Simulation summary

## GeMgNa2O4 (No. 7)
r2SCAN meta-GGA results
elastic modulus c46: -0.2 GPa

## Ag3SSe3V (No. 160)
r2SCAN+rVV10 results
elastic modulus c11: 33.2 GPa
elastic modulus c12: 16.5 GPa
elastic modulus c13: 22.3 GPa
elastic modulus c33: 35.8 GPa
elastic modulus c44: 12.8 GPa
elastic modulus c14: 5.6 GPa

## CoMoZr2 (No. 123)
r2SCAN meta-GGA results
elastic modulus c11: 215 GPa
elastic modulus c12: 119 GPa
elastic modulus c13: 86.0 GPa
elastic modulus c33: 242 GPa
elastic modulus c44: 43.3 GPa
elastic modulus c66: 52.7 GPa

## SrCaAl (C2/m)
r2SCAN meta-GGA results
elastic modulus c11: 37.8 GPa
elastic modulus c12: 13.4 GPa
elastic modulus c13: 12.0 GPa
elastic modulus c22: 54.2 GPa
elastic modulus c23: 13.5 GPa
elastic modulus c33: 39.0 GPa

## CuMg2O8V2 (No. 14)
r2SCAN meta-GGA results
elastic modulus c44: 66.6 GPa
elastic modulus c55: 51.8 GPa
elastic modulus c66: 57.2 GPa
elastic modulus c15: 8.5 GPa
elastic modulus c25: 11.1 GPa
elastic modulus c35: 20.1 GPa

## Rb3LaBi2S6 (C2/m)
r2SCAN+rVV10 results
elastic modulus c44: 27.5 GPa
elastic modulus c55: 27.4 GPa
elastic modulus c66: 27.9 GPa
elastic modulus c15: -12.4 GPa
elastic modulus c25: 12.2 GPa
elastic modulus c35: 0.0 GPa

## CoNiRh2 (No. 119)
r2SCAN meta-GGA results
elastic modulus c11: 298 GPa
elastic modulus c12: 212 GPa
elastic modulus c13: 176 GPa
elastic modulus c33: 317 GPa
elastic modulus c44: 127 GPa
elastic modulus c66: 144 GPa

## C9H9Br3N2O3 (No. 2)
r2SCAN+rVV10 results
elastic modulus c11: 41.7 GPa
elastic modulus c12: 13.6 GPa
elastic modulus c13: 7.4 GPa
elastic modulus c22: 23.8 GPa
elastic modulus c23: 8.4 GPa
elastic modulus c33: 14.2 GPa

## m-B3Ni4
r2SCAN meta-GGA results
elastic modulus c46: -10.5 GPa

## C3H9Al3NO14P3 (No. 9)
r2SCAN+rVV10 results
elastic modulus c44: 32.0 GPa
elastic modulus c55: 30.2 GPa
elastic modulus c66: 25.7 GPa
elastic modulus c15: -2.3 GPa
elastic modulus c25: -5.0 GPa
elastic modulus c35: -3.9 GPa

## PtSnSi (R-3m)
r2SCAN meta-GGA results
elastic modulus c11: 119 GPa
elastic modulus c12: 73.9 GPa
elastic modulus c13: 69.4 GPa
elastic modulus c33: 124 GPa
elastic modulus c44: 36.6 GPa
elastic modulus c14: 12.3 GPa

## double perovskite LiO6ReSr2 (No. 87)
r2SCAN meta-GGA results
elastic modulus c16: 5.7 GPa

## MgCdS2 (R3m)
r2SCAN meta-GGA results
elastic modulus c11: 91.5 GPa
elastic modulus c12: 46.9 GPa
elastic modulus c13: 40.9 GPa
elastic modulus c33: 97.8 GPa
elastic modulus c44: 16.3 GPa
elastic modulus c14: -8.5 GPa

## Mg3[BPO4(OH)3]2·6H2O (No. 2)
r2SCAN+rVV10 results
elastic modulus c45: 4.6 GPa
elastic modulus c46: 4.4 GPa
elastic modulus c56: -1.7 GPa

## Ag2SnGeTe4 (Fmm2)
r2SCAN+rVV10 results
elastic modulus c11: 48.5 GPa
elastic modulus c12: 19.8 GPa
elastic modulus c13: 25.5 GPa
elastic modulus c22: 106 GPa
elastic modulus c23: 34.4 GPa
elastic modulus c33: 36.4 GPa

## Al7Ba3Cu2 (No. 166)
r2SCAN meta-GGA results
elastic modulus c11: 94.2 GPa
elastic modulus c12: 23.4 GPa
elastic modulus c13: 40.0 GPa
elastic modulus c33: 87.9 GPa
elastic modulus c44: 37.8 GPa
elastic modulus c14: -2.5 GPa

## CaF6Pd (No. 166)
r2SCAN meta-GGA results
remark: elastically unstable
elastic modulus c11: 42.3 GPa
elastic modulus c12: 96.2 GPa
elastic modulus c13: 57.2 GPa
elastic modulus c33: 175 GPa
elastic modulus c44: 21.2 GPa
elastic modulus c14: 22.9 GPa

## C16H28N2O4 (No. 2)
r2SCAN+rVV10 results
elastic modulus c45: 3.2 GPa
elastic modulus c46: -2.9 GPa
elastic modulus c56: -2.1 GPa

## NiSSe2Y4 (No. 10)
r2SCAN meta-GGA results
elastic modulus c46: 14.2 GPa

## SrIrIn3Ga (Pmma)
r2SCAN meta-GGA results
elastic modulus c44: 55.4 GPa
elastic modulus c55: 39.3 GPa
elastic modulus c66: 51.8 GPa

## C4Hf2ScTa (No. 10)
r2SCAN meta-GGA results
elastic modulus c46: 8.8 GPa

## BaCaCuF7 (No. 14)
r2SCAN meta-GGA results
elastic modulus c44: 29.9 GPa
elastic modulus c55: 22.8 GPa
elastic modulus c66: 31.5 GPa
elastic modulus c15: 7.8 GPa
elastic modulus c25: -5.7 GPa
elastic modulus c35: 1.4 GPa

## Bi2La6Sb3Se (No. 12)
r2SCAN+rVV10 results
elastic modulus c46: -9.1 GPa

## Ir3La2Ta (No. 166)
r2SCAN meta-GGA results
elastic modulus c11: 240 GPa
elastic modulus c12: 87.1 GPa
elastic modulus c13: 125 GPa
elastic modulus c33: 324 GPa
elastic modulus c44: 41.5 GPa
elastic modulus c14: 5.4 GPa

## BaMg2Se3 (No. 71)
r2SCAN+rVV10 results
elastic modulus c11: 77.3 GPa
elastic modulus c12: 25.7 GPa
elastic modulus c13: 33.3 GPa
elastic modulus c22: 95.0 GPa
elastic modulus c23: 35.8 GPa
elastic modulus c33: 100 GPa

## Al2La2Zn (No. 12)
r2SCAN meta-GGA results
elastic modulus c11: 86.2 GPa
elastic modulus c12: 39.2 GPa
elastic modulus c13: 27.7 GPa
elastic modulus c22: 104 GPa
elastic modulus c23: 27.8 GPa
elastic modulus c33: 96.8 GPa

## LaMnTeO6 (C2/c)
r2SCAN+U results
elastic modulus c44: 58.5 GPa
elastic modulus c55: 59.6 GPa
elastic modulus c66: 51.9 GPa
elastic modulus c15: 18.7 GPa
elastic modulus c25: -28.3 GPa
elastic modulus c35: -1.0 GPa

## FeGeNi2O6 (No. 1)
r2SCAN+U results
elastic modulus c24: 11.0 GPa
elastic modulus c25: -19.6 GPa
elastic modulus c26: -1.6 GPa
elastic modulus c34: 10.0 GPa
elastic modulus c35: -6.5 GPa
elastic modulus c36: 1.6 GPa

## S5Ta (No. 11)
r2SCAN+rVV10 results
elastic modulus c46: -0.3 GPa

## Ba6PdPtAu2 (R3)
r2SCAN meta-GGA results
elastic modulus c15: 0.1 GPa

## RbGa2P5O16 (Pc)
r2SCAN meta-GGA results
elastic modulus c46: -3.7 GPa

## Dy2MoO6 (dysprosium oxymolybdate) (No. 15)
r2SCAN meta-GGA results
elastic modulus c44: 55.3 GPa
elastic modulus c55: 69.9 GPa
elastic modulus c66: 39.4 GPa
elastic modulus c15: 22.1 GPa
elastic modulus c25: 4.1 GPa
elastic modulus c35: 7.0 GPa